Simulation summary

A fluorine dopant on an oxygen site (F<sub>O</sub>) in m-HfO<sub>2</sub> (on the 4e site with 3 Hf + 1 O neighbours at a mean 2.19 Å) was studied in DD-RSH-CAM (remark: a charge may not be stable; this method missed its lab check on levels), where its zero-phonon line (ZPL) for hole capture at q = 0 equals 6.28 eV, its relaxation energy E<sub>rel</sub> (hole capture, initial charge 0) equals 1.09 eV, its average phonon energy for hole capture in charge state 0 equals 66 meV, its Huang–Rhys factor (lower bound) for hole capture in the 0 charge state equals 16.6, its classical hole capture barrier from the configuration coordinate diagram (initial charge 0) equals 6.17 eV and its PL peak position for radiative hole capture by the 0 charge state equals 5.19 eV.
Within HSE, an indium dopant on a carbon site (In<sub>C</sub>) in 3C-SiC (remark: not checked against measurements) is found to have a zero-phonon line (ZPL) for hole capture at q = -1 of 2.02 eV, a relaxation energy E<sub>rel</sub> (hole capture, initial charge -1) of 0.32 eV, an average phonon energy for hole capture in charge state -1 of 75 meV, a Huang–Rhys factor (lower bound) for hole capture in the -1 charge state of 4.2, a classical hole capture barrier from the configuration coordinate diagram (initial charge -1) of 2.26 eV and a PL peak position for radiative hole capture by the -1 charge state of 1.70 eV.
A potassium dopant on a silicon site (K<sub>Si</sub>) in sinoite (Si<sub>2</sub>ON<sub>2</sub>) was studied in HSE, where its zero-phonon line (ZPL) for hole capture at q = -3 equals 3.54 eV, its relaxation energy E<sub>rel</sub> (hole capture, initial charge -3) equals 0.89 eV, its average phonon energy for hole capture in charge state -3 equals 86 meV, its Huang–Rhys factor (lower bound) for hole capture in the -3 charge state equals 10.4, its classical hole capture barrier from the configuration coordinate diagram (initial charge -3) equals 1.97 eV and its PL peak position for radiative hole capture by the -3 charge state equals 2.65 eV.
An interstitial phosphorus atom (P<sub>i</sub>) in diamond cubic Si [#227] was studied in r2SCAN with HSE06 band edges (remark: a lower state may be missing; a charge may not be stable), where its zero-phonon line (ZPL) for hole capture at q = 0 equals 0.70 eV, its relaxation energy E<sub>rel</sub> (hole capture, initial charge 0) equals 0.59 eV, its average phonon energy for hole capture in charge state 0 equals 16 meV, its Huang–Rhys factor (lower bound) for hole capture in the 0 charge state equals 36.3 and its classical hole capture barrier from the configuration coordinate diagram (initial charge 0) equals 0.00 eV.
H on P's site in zinc-blende AlP [F-43m] was studied in r2SCAN with HSE06 band edges, where its zero-phonon line (ZPL) for hole capture at q = 0 equals 1.19 eV, its relaxation energy E<sub>rel</sub> (hole capture, initial charge 0) equals 0.79 eV, its average phonon energy for hole capture in charge state 0 equals 54 meV, its Huang–Rhys factor (lower bound) for hole capture in the 0 charge state equals 14.5 and its classical hole capture barrier from the configuration coordinate diagram (initial charge 0) equals 0.05 eV.
An interstitial boron atom (B<sub>i</sub>) in ordered In<sub>0.125</sub>Al<sub>0.875</sub>N [#8] (an ordered alloy) was studied in DD-RSH-CAM (remark: a lower state may be missing; this method missed its lab check on levels), where its zero-phonon line (ZPL) for hole capture at q = +2 equals 2.94 eV, its relaxation energy E<sub>rel</sub> (hole capture, initial charge +2) equals 1.35 eV, its average phonon energy for hole capture in charge state +2 equals 90 meV, its Huang–Rhys factor (lower bound) for hole capture in the +2 charge state equals 15.0, its classical hole capture barrier from the configuration coordinate diagram (initial charge +2) equals 0.47 eV and its PL peak position for radiative hole capture by the +2 charge state equals 1.59 eV.
An interstitial aluminum atom (Al<sub>i</sub>) in ordered Hf<sub>0.5</sub>Zr<sub>0.5</sub>O<sub>2</sub> [#4] (an ordered alloy) was studied in HSE (remark: a lower state may be missing; a charge may not be stable; this method missed its lab check on levels), where its zero-phonon line (ZPL) for hole capture at q = +2 equals 4.50 eV, its relaxation energy E<sub>rel</sub> (hole capture, initial charge +2) equals 0.95 eV, its PL peak position for radiative hole capture by the +2 charge state equals 3.55 eV and its 300 K emission peak width (FWHM) for capture of a VBM hole by the +2 charge state equals 0.63 eV.
Within r2SCAN with HSE06 band edges, a nitrogen dopant on an oxygen site (N<sub>O</sub>) in ZnInGaO<sub>4</sub> [#160] (on the 3a site with 3 Ga neighbours at a mean 1.91 Å) (remark: this method missed its lab check on levels) is found to have a zero-phonon line (ZPL) for hole capture at q = -1 of 2.38 eV, a relaxation energy E<sub>rel</sub> (hole capture, initial charge -1) of 0.81 eV, an average phonon energy for hole capture in charge state -1 of 52 meV, a Huang–Rhys factor (lower bound) for hole capture in the -1 charge state of 15.7, a classical hole capture barrier from the configuration coordinate diagram (initial charge -1) of 0.76 eV and a 300 K emission peak width (FWHM) for capture of a VBM hole by the -1 charge state of 0.55 eV.
An interstitial iron atom (Fe<sub>i</sub>) in zinc blende GaAs [#216] was studied in DD-RSH-CAM (remark: a lower state may be missing; this method missed its lab check on levels), where its zero-phonon line (ZPL) for hole capture at q = +1 equals 0.80 eV, its relaxation energy E<sub>rel</sub> (hole capture, initial charge +1) equals 0.33 eV, its PL peak position for radiative hole capture by the +1 charge state equals 0.47 eV and its 300 K emission peak width (FWHM) for capture of a VBM hole by the +1 charge state equals 0.32 eV.
Within HSE, an interstitial tungsten atom (W<sub>i</sub>) in B-Ta<sub>2</sub>O<sub>5</sub> [#15] (remark: a lower state may be missing; an unsure finite-size correction; this method missed its lab check on levels) is found to have a zero-phonon line (ZPL) for hole capture at q = +5 of 2.61 eV, a relaxation energy E<sub>rel</sub> (hole capture, initial charge +5) of 1.10 eV, an average phonon energy for hole capture in charge state +5 of 77 meV, a Huang–Rhys factor (lower bound) for hole capture in the +5 charge state of 14.2, a classical hole capture barrier from the configuration coordinate diagram (initial charge +5) of 0.53 eV and a PL peak position for radiative hole capture by the +5 charge state of 1.52 eV.
Within r2SCAN+rVV10 with HSE06 band edges, a nickel dopant on an aluminum site (Ni<sub>Al</sub>) in cubic AlSb (remark: this method missed its lab check on levels) is found to have a zero-phonon line for electron capture in charge state 0 of 1.17 eV, a Franck–Condon relaxation energy on electron trapping by the 0 charge state of 0.17 eV, an avg. phonon energy (e⁻ capture at q = 0) of 24 meV, a Huang–Rhys factor (lower bound) for electron capture in the 0 charge state of 6.8, a classical barrier for electron capture by multiphonon emission at a center of charge 0 of 1.52 eV and an emission bandwidth at 300 K for electron capture by a center of charge 0 of 0.23 eV.
Within DD-RSH-CAM, an iron dopant on a gallium site (Fe<sub>Ga</sub>) in CuAu-I Ga<sub>0.5</sub>Al<sub>0.5</sub>As (an ordered alloy) (remark: this method missed its lab check on levels) is found to have a zero-phonon line for electron capture in charge state 0 of 1.45 eV, a Franck–Condon relaxation energy on electron trapping by the 0 charge state of 0.13 eV, an avg. phonon energy (e⁻ capture at q = 0) of 36 meV, a Huang–Rhys factor (lower bound) for electron capture in the 0 charge state of 3.6, a classical barrier for electron capture by multiphonon emission at a center of charge 0 of 3.43 eV and a photoluminescence peak energy for radiative recombination of a conduction-band electron with the defect in charge state 0 of 1.32 eV.
A nickel dopant on a germanium site (Ni<sub>Ge</sub>) in zinc blende Ge<sub>0.5</sub>Si<sub>0.5</sub> was studied in DD-RSH-CAM (remark: this method missed its lab check on levels), where its zero-phonon line for electron capture in charge state 0 equals 0.80 eV.
A phosphorus dopant on a carbon site (P<sub>C</sub>) in Si<sub>2</sub>CN<sub>4</sub> [#41] was studied in HSE (remark: this method missed its lab check on levels), where its zero-phonon line for electron capture in charge state 0 equals 3.58 eV, its Franck–Condon relaxation energy on electron trapping by the 0 charge state equals 0.87 eV, its avg. phonon energy (e⁻ capture at q = 0) equals 96 meV, its Huang–Rhys factor (lower bound) for electron capture in the 0 charge state equals 9.0, its classical barrier for electron capture by multiphonon emission at a center of charge 0 equals 2.11 eV and its photoluminescence peak energy for radiative recombination of a conduction-band electron with the defect in charge state 0 equals 2.71 eV.
Within DD-RSH-CAM, an indium dopant on a barium site (In<sub>Ba</sub>) in tetragonal BaTiO<sub>3</sub> (remark: the perfect host is probably unstable at 0 K; this method missed its lab check on levels) is found to have a zero-phonon line (ZPL) for hole capture at q = 0 of 3.03 eV, a relaxation energy E<sub>rel</sub> (hole capture, initial charge 0) of 1.00 eV, an average phonon energy for hole capture in charge state 0 of 56 meV, a Huang–Rhys factor (lower bound) for hole capture in the 0 charge state of 17.8, a classical hole capture barrier from the configuration coordinate diagram (initial charge 0) of 1.04 eV and a PL peak position for radiative hole capture by the 0 charge state of 2.03 eV.
Within HSE, a strontium dopant on an aluminum site (Sr<sub>Al</sub>) in alpha-Al<sub>2</sub>O<sub>3</sub> (remark: a lower state may be missing; a charge may not be stable; not checked against measurements) is found to have a zero-phonon line for electron capture in charge state 0 of 6.84 eV, a Franck–Condon relaxation energy on electron trapping by the 0 charge state of 1.67 eV, an avg. phonon energy (e⁻ capture at q = 0) of 90 meV, a Huang–Rhys factor (lower bound) for electron capture in the 0 charge state of 18.5, a classical barrier for electron capture by multiphonon emission at a center of charge 0 of 4.00 eV and a photoluminescence peak energy for radiative recombination of a conduction-band electron with the defect in charge state 0 of 5.17 eV.
Within HSE, a bismuth dopant on a lead site (Bi<sub>Pb</sub>) in macedonite (PbTiO<sub>3</sub>) (remark: this method missed its lab check on levels) is found to have a zero-phonon line (ZPL) for hole capture at q = 0 of 2.76 eV, a relaxation energy E<sub>rel</sub> (hole capture, initial charge 0) of 0.79 eV, an average phonon energy for hole capture in charge state 0 of 81 meV, a Huang–Rhys factor (lower bound) for hole capture in the 0 charge state of 9.7, a classical hole capture barrier from the configuration coordinate diagram (initial charge 0) of 1.23 eV and a PL peak position for radiative hole capture by the 0 charge state of 1.97 eV.
An interstitial lithium atom (Li<sub>i</sub>) in ζ-Nb<sub>2</sub>O<sub>5</sub> was studied in r2SCAN with HSE06 band edges (remark: a lower state may be missing), where its zero-phonon line (ZPL) for hole capture at q = 0 equals 3.89 eV, its relaxation energy E<sub>rel</sub> (hole capture, initial charge 0) equals 0.70 eV, its average phonon energy for hole capture in charge state 0 equals 91 meV, its Huang–Rhys factor (lower bound) for hole capture in the 0 charge state equals 7.7, its classical hole capture barrier from the configuration coordinate diagram (initial charge 0) equals 3.67 eV and its 300 K emission peak width (FWHM) for capture of a VBM hole by the 0 charge state equals 0.61 eV.
Within r2SCAN with HSE06 band edges, Ca on Si's site in β-Si3N4 [P63/m] is found to have a zero-phonon line for electron capture in charge state -1 of 3.56 eV, a Franck–Condon relaxation energy on electron trapping by the -1 charge state of 1.04 eV and an emission bandwidth at 300 K for electron capture by a center of charge -1 of 0.76 eV.
An interstitial fluorine atom (F<sub>i</sub>) in bixbyite Dy<sub>2</sub>O<sub>3</sub> was studied in DD-RSH-CAM (remark: a lower state may be missing; this method missed its lab check on levels), where its zero-phonon line for electron capture in charge state 0 equals 5.13 eV, its Franck–Condon relaxation energy on electron trapping by the 0 charge state equals 1.36 eV, its avg. phonon energy (e⁻ capture at q = 0) equals 46 meV, its Huang–Rhys factor (lower bound) for electron capture in the 0 charge state equals 29.3, its classical barrier for electron capture by multiphonon emission at a center of charge 0 equals 2.62 eV and its photoluminescence peak energy for radiative recombination of a conduction-band electron with the defect in charge state 0 equals 3.77 eV.
A sodium dopant on a zinc site (Na<sub>Zn</sub>) in B4 ZnO was studied in DD-RSH-CAM (remark: not converged with the cell's size; a lower state may be missing; this method missed its lab check on levels), where its zero-phonon line for electron capture in charge state 0 equals 2.47 eV, its Franck–Condon relaxation energy on electron trapping by the 0 charge state equals 1.10 eV, its avg. phonon energy (e⁻ capture at q = 0) equals 44 meV, its Huang–Rhys factor (lower bound) for electron capture in the 0 charge state equals 25.2, its classical barrier for electron capture by multiphonon emission at a center of charge 0 equals 0.43 eV and its photoluminescence peak energy for radiative recombination of a conduction-band electron with the defect in charge state 0 equals 1.37 eV.
Within DD-RSH-CAM, a carbon dopant on an aluminum site (C<sub>Al</sub>) in rhombohedral perovskite LaAlO<sub>3</sub> (remark: a charge may not be stable; this method missed its lab check on levels) is found to have a zero-phonon line (ZPL) for hole capture at q = 0 of 5.08 eV, a relaxation energy E<sub>rel</sub> (hole capture, initial charge 0) of 2.23 eV, an average phonon energy for hole capture in charge state 0 of 99 meV, a Huang–Rhys factor (lower bound) for hole capture in the 0 charge state of 22.6, a classical hole capture barrier from the configuration coordinate diagram (initial charge 0) of 0.91 eV and a PL peak position for radiative hole capture by the 0 charge state of 2.85 eV.
Within r2SCAN+rVV10 with HSE06 band edges, a manganese dopant on a tungsten site (Mn<sub>W</sub>) in 2H-WSe<sub>2</sub> (remark: this method missed its lab check on levels) is found to have a zero-phonon line (ZPL) for hole capture at q = -1 of 0.91 eV, a relaxation energy E<sub>rel</sub> (hole capture, initial charge -1) of 0.04 eV and a 300 K emission peak width (FWHM) for capture of a VBM hole by the -1 charge state of 0.11 eV.
A germanium dopant on a zinc site (Ge<sub>Zn</sub>) in zinc blende ZnTe was studied in HSE, where its zero-phonon line for electron capture in charge state +1 equals 1.46 eV, its Franck–Condon relaxation energy on electron trapping by the +1 charge state equals 0.34 eV, its avg. phonon energy (e⁻ capture at q = +1) equals 18 meV, its Huang–Rhys factor (lower bound) for electron capture in the +1 charge state equals 19.6, its classical barrier for electron capture by multiphonon emission at a center of charge +1 equals 0.90 eV and its photoluminescence peak energy for radiative recombination of a conduction-band electron with the defect in charge state +1 equals 1.11 eV.
Interstitial Fe in C [Fd-3m] was studied in DD-RSH-CAM (remark: a lower state may be missing; this method missed its lab check on levels), where its zero-phonon line for electron capture in charge state +1 equals 4.01 eV, its Franck–Condon relaxation energy on electron trapping by the +1 charge state equals 0.13 eV, its avg. phonon energy (e⁻ capture at q = +1) equals 83 meV, its Huang–Rhys factor (lower bound) for electron capture in the +1 charge state equals 1.6, its classical barrier for electron capture by multiphonon emission at a center of charge +1 equals 29.26 eV and its photoluminescence peak energy for radiative recombination of a conduction-band electron with the defect in charge state +1 equals 3.88 eV.
Within HSE, Ta on Al's site in zinc-blende AlAs [F-43m] is found to have a zero-phonon line for electron capture in charge state +1 of 1.07 eV, a Franck–Condon relaxation energy on electron trapping by the +1 charge state of 0.15 eV, an avg. phonon energy (e⁻ capture at q = +1) of 38 meV, a Huang–Rhys factor (lower bound) for electron capture in the +1 charge state of 3.9, a classical barrier for electron capture by multiphonon emission at a center of charge +1 of 1.45 eV and a photoluminescence peak energy for radiative recombination of a conduction-band electron with the defect in charge state +1 of 0.93 eV.
A tantalum dopant on an yttrium site (Ta<sub>Y</sub>) in Y<sub>3</sub>Al<sub>5</sub>O<sub>12</sub> garnet was studied in DD-RSH-CAM, where its zero-phonon line (ZPL) for hole capture at q = +1 equals 4.51 eV, its relaxation energy E<sub>rel</sub> (hole capture, initial charge +1) equals 1.07 eV, its average phonon energy for hole capture in charge state +1 equals 80 meV, its Huang–Rhys factor (lower bound) for hole capture in the +1 charge state equals 13.4, its classical hole capture barrier from the configuration coordinate diagram (initial charge +1) equals 2.76 eV and its PL peak position for radiative hole capture by the +1 charge state equals 3.44 eV.
An interstitial tungsten atom (W<sub>i</sub>) in ordered Ga<sub>0.125</sub>Al<sub>0.875</sub>N [#8] (an ordered alloy) was studied in r2SCAN with HSE06 band edges (remark: a lower state may be missing), where its zero-phonon line (ZPL) for hole capture at q = +1 equals 2.87 eV, its relaxation energy E<sub>rel</sub> (hole capture, initial charge +1) equals 0.83 eV and its 300 K emission peak width (FWHM) for capture of a VBM hole by the +1 charge state equals 0.61 eV.
Within r2SCAN with HSE06 band edges, Cr on Zr's site in ZrO2 [P42/nmc] (remark: this method missed its lab check on levels) is found to have a zero-phonon line for electron capture in charge state 0 of 3.03 eV, a Franck–Condon relaxation energy on electron trapping by the 0 charge state of 1.80 eV, an avg. phonon energy (e⁻ capture at q = 0) of 54 meV, a Huang–Rhys factor (lower bound) for electron capture in the 0 charge state of 33.6, a classical barrier for electron capture by multiphonon emission at a center of charge 0 of 0.21 eV and an emission bandwidth at 300 K for electron capture by a center of charge 0 of 0.83 eV.
Within DD-RSH-CAM, interstitial Mo in ceria (CeO2) [Fm-3m] (remark: a lower state may be missing; a charge may not be stable; this method missed its lab check on levels) is found to have a zero-phonon line for electron capture in charge state +3 of 2.75 eV, a Franck–Condon relaxation energy on electron trapping by the +3 charge state of 0.52 eV, an avg. phonon energy (e⁻ capture at q = +3) of 54 meV, a Huang–Rhys factor (lower bound) for electron capture in the +3 charge state of 9.5, a classical barrier for electron capture by multiphonon emission at a center of charge +3 of 2.40 eV and a photoluminescence peak energy for radiative recombination of a conduction-band electron with the defect in charge state +3 of 2.23 eV.
A lanthanum dopant on an aluminum site (La<sub>Al</sub>) in alpha-AlF<sub>3</sub> [#167] was studied in r2SCAN with HSE06 band edges + a polaron self-interaction correction, where its zero-phonon line for electron capture in charge state +1 equals 8.32 eV, its Franck–Condon relaxation energy on electron trapping by the +1 charge state equals 2.67 eV, its avg. phonon energy (e⁻ capture at q = +1) equals 65 meV, its Huang–Rhys factor (lower bound) for electron capture in the +1 charge state equals 41.2, its classical barrier for electron capture by multiphonon emission at a center of charge +1 equals 2.99 eV and its emission bandwidth at 300 K for electron capture by a center of charge +1 equals 1.06 eV.
A germanium dopant on a molybdenum site (Ge<sub>Mo</sub>) in 2H-MoSe<sub>2</sub> [#194] was studied in DD-RSH-CAM, where its zero-phonon line (ZPL) for hole capture at q = -2 equals 0.95 eV, its relaxation energy E<sub>rel</sub> (hole capture, initial charge -2) equals 0.06 eV, its PL peak position for radiative hole capture by the -2 charge state equals 0.89 eV and its 300 K emission peak width (FWHM) for capture of a VBM hole by the -2 charge state equals 0.13 eV.